Simulation summary

formula, space group, system, method, remark, result
α-cristobalite SiO2(101) with 4.9 single silanols per nm², -, "reaction O-H* + VOCl3 → O-VCl3(OH)* (addition across a double bond), 1.63 nm² cell", rev-vdW-DF2//r2SCAN+rVV10, not checked against measurements, adsorption energy before reaction (negative if bound) -0.37 eV; reaction energy (from the separated reactants to the product) -0.04 eV
amorphous In-Ga-Zn oxide (In:Ga:Zn = 1:1:4), -, "O atom (bonded to 1 In and 3 Zn; 3.46 Å from the defect) at interstitial H (charge +1; as a hydroxyl; nearest metals Zn at 2.3 Å, Ga at 2.6 Å, Ga at 2.7 Å, In at 2.9 Å and Zn at 2.9 Å)", DFT (r2SCAN), "not checked against measurements; a learned potential made the glass; without the cell's charged background, about 0.2 eV higher per unit of positive charge; with the core hole its sign may differ", initial-state O 1s binding-energy shift (relative to its element's mean in the defect-free film) 0.02 eV; initial-state O 1s binding-energy shift (relative to the same atom without the defect) 0.10 eV
3C-SiC, -, "copper at the silicon position (CuSi), 3C polytype, charge 0, spin 3/2, about Td symmetry, nucleus: Cu with 4 C at 2.01 Å, part of the defect and with the most spin", r2SCAN on HSE06 geometries, not checked against measurements, quadrupole coupling eQVzz/h of ⁶³Cu 0.00 MHz
"CoH(PF3)4* → CoH(PF3)3* + PF3* over CoSi(100) terminated by Co and Si, I precoverage 3.8 nm⁻²", -, surface cell area 1.56 nm², rev-vdW-DF2, the search may have missed a lower arrangement of the layer, Co-P distance in the transition state (breaking bond) 3.10 Å; magnitude of the transition state's imaginary frequency (rigid slab) 66 cm-1; net Bader charge on the adsorbate in the transition state -0.45 e; zero-point correction to the forward barrier -0.07 eV
"Hf(NMe2)4 adsorbed on GaN(10-10), with one OH on each top Ga and one H on each top N", -, "coverage 1.01 per nm², reacted: split into HfC6H18N3 (on O) and C2H7N (with H from the surface, unbound), 1 Hf-N bond opened", rev-vdW-DF2//r2SCAN+rVV10, not checked against measurements; other products may be lower, reactive adsorption energy from the gas (negative if exothermic) -1.92 eV
"OH-containing amorphous SiO2 (OH/Si molar ratio 1/6, cell composition Si36O75H6)", -, "reaction Si-O + HBr → Si-Br + H-O of one molecule with one Si-O bond, one bond selected for low ETS, r = 1.64 Å, CN(attacked Si) = 4 O, CN(leaving O) = 2 Si, θ(Si–O–Si) = 125°", r2SCAN+rVV10, the glass is a bond-switching model, zero-point correction to the energy of the molecule beside the bond before it reacts (relative to the free gas and the empty glass) 0.04 eV; zero-point correction to the reaction energy (from the free gas and the empty glass) 0.14 eV
In-Zn-O in the amorphous phase (In:Zn at. ratio 1:5), -, "O atom (bonded to 1 In and 3 Zn; 3.09 Å from the defect) at an O vacancy (charge +2; the missing O was bonded to 2 In and 2 Zn; nearest metals Zn at 2.0 Å, In at 2.4 Å, Zn at 2.6 Å, In at 2.9 Å and Zn at 3.3 Å)", DFT (r2SCAN), "not checked against measurements; a learned potential made the glass; without the cell's charged background, about 0.2 eV higher per unit of positive charge; with the core hole its sign may differ", initial-state O 1s binding-energy shift (relative to its element's mean in the defect-free film) 0.68 eV; initial-state O 1s binding-energy shift (relative to the same atom without the defect) 0.36 eV
the transition state for diffusion of O into the Pd(111) surface, -, "the most weakly bound atom of an adsorbed layer of 5.0 O atoms/nm² (3 per cell), with the others left on the surface, between its most stable site up to 2.15 Å deep and that 2.15 to 4.3 Å deep", rev-vdW-DF2, -, vibrational frequency of O in the fixed host (lower of two modes across the path) 627 cm⁻¹; vibrational frequency of O in the fixed host (higher of two modes across the path) 629 cm⁻¹
reaction of the OH⁻ anion with In(NH2)2(NH3)–NHIn(NH2)2(NH3) (model compound for InN) that cleaves the In–N linkage in water, -, "3 additional explicit water molecules, 1 M etchant, hydrolysis", r2SCAN-D4/SMD//B3LYP-D4, "this method missed its lab check; includes the metal's uptake of water; the metal may hold too few waters; forms with a further bridge, which can be much lower, were left out", "Gibbs energy of the reactant complex relative to the separated reactants (25 °C) -124.8 kJ/mol; Gibbs energy of the transition state relative to the separated reactants (In-N breaks, 25 °C) -82.3 kJ/mol; Gibbs energy of the product complex relative to the separated reactants (25 °C) -109.6 kJ/mol"
bare (0001)-oriented cobalt surface, -, "surface Co atom (bonded to 9 Co, and to O and C of the adsorbate; level with the adsorbate-free surface's top heavy atom; one of 2 alike) beside the adsorbed product of the step Mo(CO)6 → Mo(CO)5* + CO*, adsorbate coverage of 1.19 per nm²", r2SCAN ΔSCF on r2SCAN+rVV10 geometries, "its lab check passed, but had no case like this; its calibration, in a metal, may not carry over; the product may have lower forms; about the mean of a spin-split line", "core-level Co 2p3/2 binding energy (from the Fermi level, calibrated to one measured line) 778.38 eV"
InP, P6_3mc, "wurtzite, uniaxial tension along [0001], all other stress components relaxed", DFT (r2SCAN), -, "transverse strain (along [2-1-10], at 1% tensile strain) -0.2 %; transverse strain (along [2-1-10], at 2.5% tensile strain) -0.5 %; transverse strain (along [2-1-10], at 5% tensile strain) -1.0 %; transverse strain (along [2-1-10], at 7.5% tensile strain) -1.3 %; transverse strain (along [2-1-10], at 10% tensile strain) -1.6 %; transverse strain (along [2-1-10], at 12.5% tensile strain) -1.8 %"
hexagonal La2O3, P-3m1, "Si on La's site next to a vacancy of O, charge +3, on the O site with 6 La at 2.73 Å and the O site with 4 La at 2.37 to 2.45 Å, atom: Si with 4 O at 1.66 to 1.68 Å, part of the defect", PBEsol ΔSCF on r2SCAN geometries, such values missed their lab check; the frozen core may make Si's shifts 10 to 20% too large, core-level Si 2p binding-energy shift (relative to Si on La's site at charge +1) 0.16 eV
amorphous Al2O3 on amorphous InGaZnO4, -, "O vacancy (charge +2; 0.2 Å into the amorphous InGaZnO4 from the interface; nearest its centre are O at 1.7 Å, Al at 2.1 Å and Zn at 2.3 Å) in a stack", PBEsol on HSE06 geometries, atoms' shifts narrowly missed their lab check; one small model of the interface; includes a wider rearrangement of the stack, initial-state O 1s binding-energy shift caused by the defect (one atom 3.4 Å from the defect's centre) 0.60 eV; initial-state Zn 2p binding-energy shift caused by the defect (one atom 3.4 Å from the defect's centre) 0.27 eV; initial-state O 1s binding-energy shift caused by the defect (one atom 3.5 Å from the defect's centre) 0.42 eV; initial-state O 1s binding-energy shift caused by the defect (one atom 3.7 Å from the defect's centre) 0.63 eV
amorphous In-Ga-Zn oxide (In:Ga:Zn = 2:3:1), -, "O atom (bonded to 1 In, 1 Ga and 1 Zn at 1.83 to 2.09 Å), defect-free, quenched sample 7", LAK on r2SCAN geometries, such values missed their lab check; a learned potential made the glass, quadrupole coupling C_Q of ¹⁷O 5.47 MHz
monoclinic HfO2, -, "nitrogen–titanium defect pair (NO–TiHf), q = +3, 3-fold coordinated O site, host O–Hf bond lengths 2.04–2.14 Å", DFT (r2SCAN), -, "Bader charge of Hf (one atom 3.0 Å from the defect's centre) 2.63 e; Bader charge of O (mean over 3 atoms 3.2 Å from the defect's centre) -1.31 e; Bader charge of Hf (one atom 3.3 Å from the defect's centre) 2.64 e; Bader charge of O (mean over 2 atoms 3.4 Å from the defect's centre, the lower in value of 2 sorts there) -1.33 e; Bader charge of O (one atom 3.4 Å from the defect's centre, the higher in value of 2 sorts there) -1.29 e; Bader charge of O (one atom 4.2 Å from the defect's centre) -1.35 e"
interstitial B near the interface of HfO2/SiO2 on Si(001) (model 2), -, "0.0 Å into the amorphous SiO2 from interface 3, the second interface of SiO2 with HfO2, bonded to 2 O at charge +3, bonded to 2 Hf + 1 O at charge -1", hybrid DFT (HSE06), one site in one model; the defect moves or rebonds away from this site; its depth differs with its charge, "net spin moment (charge state +1) 0.00 μB; length of the B atom's shortest bond, to O (charge state +1) 1.363 Å; intrinsic atomic orbital (IAO) charge of the B atom (charge state +1) 0.66 e"
ZB GaAs, -, "oxygen–vacancy defect pair (OAs–VAs), spin state with total moment 1 μB for defect charge +1 and 0 μB for defect charge 0, metastable form of the defect at charge +1", DD-r2SCAN, one charge is never the lowest (negative U); from an extrapolated curve; such values missed their lab check, "relaxation energy (charge +1, from the geometry of charge 0) 0.45 eV"
Ga-Zn-O in the amorphous phase (Ga:Zn at. ratio 2:1), -, "Ga atom (bonded to 4 O; 3.74 Å from the defect) at interstitial H (charge -1; as H on metal; nearest metals Ga at 1.7 Å, Zn at 1.8 Å, Ga at 2.2 Å, Zn at 3.0 Å and Ga at 3.1 Å)", HSE06 on r2SCAN geometries, such values missed their lab check; a learned potential made the glass; usually not the lowest form at this charge, quadrupole coupling C_Q of ⁷¹Ga 13.5 MHz
amorphous Al2O3 surface model (OH coverage = 7.2 nm⁻²), -, "band of the Hf-Cl stretch of Cl bonded to Hf (one mode per cell) at the reacting site after the step O-H* + HfCl4 → O-HfCl3* + HCl, cell area 1.1 nm²", rev-vdW-DF2, "such values missed their lab check in r2SCAN+rVV10; one small patch, and a learned potential made the glass; other bonds also changed, which the equation doesn't show; the product may have lower forms; less sure, as it couples to atoms that were held", harmonic wavenumber 346 cm-1
amorphous phase of In-Ga-Zn-O with 5:1:3 cation stoichiometry, -, "Ga atom (bonded to 4 O; to 5 O without the defect; 3.56 Å from the defect) at an O vacancy holding one H (charge -1; as H on metal; the missing O was bonded to 2 In and 2 Zn; nearest metals In at 1.7 Å, In at 2.0 Å, Zn at 2.3 Å, Zn at 2.9 Å and Ga at 3.6 Å)", DFT (r2SCAN), "such values missed their lab check; a learned potential made the glass; it may ionize in a larger cell; metals trap two of the electrons, and in HSE06 such forms are almost never as stable as charge +1", quadrupole coupling C_Q of ⁷¹Ga 9.1 MHz; field-gradient asymmetry η 0.63
Al2O3 layer on the (001) surface of silicon, -, Si atom (bonded to 1 P at 2.29 Å and 3 Si at 2.36 to 2.44 Å; bonded to the added P; 1.7 Å into the Si from the interface) at a Si dangling bond (backed by three Si) with P in place of the Si (charge 0; 0.7 Å into the Si from the interface) in a stack, hybrid DFT (HSE06), one small model of the interface, intrinsic-atomic-orbital (IAO) charge of Si (ground state) 0.04 e
"HCOOH* on CH2CHCH2-precovered Ru(0001), 2.9 CH2CHCH2 nm⁻²", -, surface cell area 1.02 nm², RPBE//rev-vdW-DF2, the same calculation in rev-vdW-DF2 missed its lab check on clean surfaces, adsorption energy (negative if bound) 0.04 eV; change in adsorption energy from the clean surface (positive if weaker) 0.23 eV
α-quartz GeO2, -, "magnesium at the germanium position (MgGe), charge -1, spin 1/2, about C2 symmetry, nucleus: Ge with 4 O at 1.74 to 1.75 Å, 3.74 Å from the atom with the most spin, mean of 2 alike", DD-PBE0 on HSE06 geometries, the isotropic part lacks core polarization, isotropic ⁷³Ge hyperfine coupling a 0.50 MHz; axial ⁷³Ge hyperfine coupling b (A∥ = a + 2b) -0.03 MHz
"AlN(10-10), with one OH on each top Al and one H on each top N", -, "those unreacted N-H bonds that were held in place (4 per cell) around the step O-H* + MoO2Cl2 → O-MoO2Cl* + HCl, 0.9 nm² cell", finite-field PBEsol, not checked against measurements; the product may have lower forms; each bond is taken as a local mode, "summed infrared intensity of their stretches (after the step, field normal to the surface) 68 km/mol"
amorphous Ga-Zn oxide (Ga:Zn = 1:2), -, "O atom (bonded to 2 Ga and 2 Zn; 3.12 Å from the defect) at an O vacancy (charge 0; the missing O was bonded to 2 Ga and 2 Zn; nearest metals Ga at 1.5 Å, Zn at 1.5 Å, Ga at 1.9 Å, Zn at 2.9 Å and Ga at 3.5 Å)", HSE06 on r2SCAN geometries, such values missed their lab check; a learned potential made the glass, quadrupole coupling C_Q of ¹⁷O -2.22 MHz
"F/Si(100)-(2×1) (1 ML, one F per dimer atom)", -, "Ta atom (bonded to 5 N, and to F of the surface) of intact adsorbed Ta(NMe2)5, adsorbate coverage of 0.85 per nm²", HSE06 ΔSCF on r2SCAN+rVV10 geometries, "not checked against measurements; at best metastable, as a reacted form is lower; less sure for a transition metal in a compound", core-level Ta 4f7/2 binding-energy shift (relative to Ta bonded to 5 N in gaseous Ta(NMe2)5) 1.47 eV
bare (111)-oriented copper surface, -, "Cl atom (bonded to 3 Cu of the surface; one of 2 alike) of the adsorbed product of the step MoCl4* → MoCl3* + Cl* (earlier: MoCl5 dissociates at its bond to Cl), adsorbate coverage of 1.14 per nm²", RPBE ΔSCF on r2SCAN+rVV10 geometries, not checked against measurements; the product may have lower forms, "core-level Cl 2p3/2 binding-energy shift (relative to Cl bonded to H in gaseous HCl, after adding the adsorbate-free surface's work function) -4.43 eV"
low-density non-crystalline InGaZnO4 (mass density 4.75 g/cm³), -, "O atom (neighbours Ga at 1.90 Å (which has 4 O), In at 2.02 Å (4 O), In at 2.07 Å (5 O)), defect-free, melt-quenched sample 8, broadened by 1 eV, energy scale aligned to the experimental peak of ZnO", r2SCAN with a full core hole, such values missed their lab check; a learned potential made the glass, onset of the O K-edge absorption (where the cross-section reaches 0.25 Mb) 531.84 eV; centroid of the O K-edge absorption (over 528 to 548 eV) 538.69 eV; peak energy of the O K-edge absorption (1st of 4 peaks) 533.3 eV; peak energy of the O K-edge absorption (2nd of 4 peaks) 536.5 eV; peak energy of the O K-edge absorption (3rd of 4 peaks) 542.2 eV; peak energy of the O K-edge absorption (4th of 4 peaks) 544.7 eV
the reaction Al(Me-amd)I* → AlI* + Me-amd* on Al-terminated NiAl(100), -, "Me-amd: N,N'-dimethylacetamidinate", rev-vdW-DF2, this method missed its lab check, activation barrier from the adsorbed reactant 0.63 eV
O_i point defect near the interface of a-ZrO2 on a-Al2O3, -, "d = 5.3 Å into a-ZrO2 (interface 1), coordination 1 O + 2 Zr for charge +2 and 3 Zr for charge -2", hybrid DFT (HSE06), one site in one model; the defect moves or rebonds away from this site, "net spin moment (charge state +2) 0.00 μB; length of the O atom's shortest bond, to O (charge state +2) 1.421 Å; intrinsic atomic orbital (IAO) charge of the O atom (charge state +2) -0.48 e"
In-Ga-O in the amorphous phase (In:Ga at. ratio 1:2), -, "O atom (bonded to 1 In and 2 Ga; 1.86 Å from the defect) at interstitial H (charge -1; as a hydroxyl; nearest metals Ga at 2.4 Å, Ga at 2.5 Å, Ga at 2.7 Å, Ga at 2.8 Å and In at 3.2 Å)", HSE06 on r2SCAN geometries, "such values missed their lab check; a learned potential made the glass; it may ionize in a larger cell; metals trap two of the electrons, and in HSE06 such forms are almost never as stable as charge +1", quadrupole coupling C_Q of ¹⁷O -5.49 MHz
bare Cu2O(111), -, "reaction AlMe3 → AlMe2* + Me* (dissociative adsorption), 1.24 nm² supercell", HSE06-D3(BJ)//r2SCAN+rVV10, the reference surface relaxed to a lower form, "calculated gap of the thin slab with its surface states (before the step) 2.02 eV; highest occupied level of the slab (before the step, relative to vacuum) -5.68 eV; lowest unoccupied level of the slab (before the step, relative to vacuum) -3.65 eV; calculated gap of the thin slab with its surface states (with the products adsorbed) 1.74 eV"